Computed values

formula, symmetry, system, functional, electronic dielectric constant with a scissor shift to the HSE06 band gap, static dielectric constant with the band gap corrected to the HSE06 value
Ca4SbBr5, Cmmm, carriers: holes, "PBEsol, with the gap widened to HSE06's", 4.0, 10.5
trigonal Ga3AlTeSe3, "P3m1, #156", carriers: holes, "PBEsol, with the gap widened to HSE06's", 6.9, 8.8
rhombohedral KIrTe2, "R-3m, #166", carriers: electrons, "PBEsol, with the gap widened to HSE06's", 10.5, 12.9
cubic Li4In3AlSi4, "P-43m, #215", carriers: holes, "PBEsol, with the gap widened to HSE06's", 18.1, 23.1